Calculated properties

compound & space group & functional & result \\
\hline
HfMoFe$_4$ & F$\bar{4}$3m & DFT (r2SCAN) & number of 5d electrons per hafnium atom in filled states 3.2; occupied Hf 5d band centre relative to E$_F$ -2.24 eV; number of 4d electrons per molybdenum atom in filled states 5.4; occupied Mo 4d band centre relative to E$_F$ -1.87 eV; number of 3d electrons per iron atom in filled states 6.7; occupied Fe 3d band centre relative to E$_F$ -2.50 eV \\
LaPdCuSi$_2$ & I$\bar{4}$m2 & DFT (r2SCAN) & number of 3d electrons per copper atom in filled states 9.7; occupied Cu 3d band centre relative to E$_F$ -3.35 eV; number of 3p electrons per silicon atom in filled states 3.0; occupied Si 3p band centre relative to E$_F$ -3.20 eV \\
Ac$_4$Ni$_3$FeO$_{12}$ & P$\bar{1}$ & r2SCAN+U & number of 3d electrons per nickel atom in filled states 8.0; occupied Ni 3d band centre relative to E$_F$ -3.81 eV; number of 3d electrons per iron atom in filled states 5.6; occupied Fe 3d band centre relative to E$_F$ -6.39 eV; number of 6d electrons per actinium atom in filled states 1.0; occupied Ac 6d band centre relative to E$_F$ -3.35 eV \\
BaH$_4$I$_2$O$_{10}$·2H$_2$O & C2/c & DFT (r2SCAN) & number of 5p electrons per barium atom in filled states 6.0; barycentre of the filled part of the Ba 5p band referenced to the valence band edge E$_v$ -9.71 eV; number of 1s electrons per hydrogen atom in filled states 0.3; barycentre of the filled part of the H 1s band referenced to the valence band edge E$_v$ -6.27 eV; number of 5p electrons per iodine atom in filled states 1.6; barycentre of the filled part of the I 5p band referenced to the valence band edge E$_v$ -6.10 eV \\
La$_2$Ag$_{15}$In$_2$ & R$\bar{3}$m & DFT (r2SCAN) & number of 5d electrons per lanthanum atom in filled states 2.2; occupied La 5d band centre relative to E$_F$ -2.15 eV; number of 4f electrons per lanthanum atom in filled states 0.1; occupied La 4f band centre relative to E$_F$ -2.08 eV; number of 4d electrons per silver atom in filled states 9.8; occupied Ag 4d band centre relative to E$_F$ -4.86 eV \\
C$_{12}$H$_{16}$Br$_2$CuN$_8$ & C2/c & r2SCAN+rVV10 & number of 3d electrons per copper atom in filled states 9.3; barycentre of the filled part of the Cu 3d band referenced to the valence band edge E$_v$ -2.32 eV; number of 2p electrons per carbon atom in filled states 2.7; barycentre of the filled part of the C 2p band referenced to the valence band edge E$_v$ -5.27 eV; number of 2p electrons per nitrogen atom in filled states 3.6; barycentre of the filled part of the N 2p band referenced to the valence band edge E$_v$ -5.78 eV \\
SnSiTe$_3$ & C2/m & r2SCAN+rVV10 & number of 5s electrons per tin atom in filled states 1.8; barycentre of the filled part of the Sn 5s band referenced to the valence band edge E$_v$ -6.22 eV; number of 5p electrons per tin atom in filled states 2.1; number of 3p electrons per silicon atom in filled states 2.5; number of 5s electrons per tellurium atom in filled states 1.8; barycentre of the filled part of the Te 5s band referenced to the valence band edge E$_v$ -11.26 eV \\
CsV$_2$SbO$_8$ & P$\bar{3}$ & DFT (r2SCAN) & number of 5p electrons per cesium atom in filled states 6.0; barycentre of the filled part of the Cs 5p band referenced to the valence band edge E$_v$ -5.24 eV; number of 3d electrons per vanadium atom in filled states 2.9; barycentre of the filled part of the V 3d band referenced to the valence band edge E$_v$ -2.76 eV; number of 5s electrons per antimony atom in filled states 0.6; barycentre of the filled part of the Sb 5s band referenced to the valence band edge E$_v$ -7.82 eV \\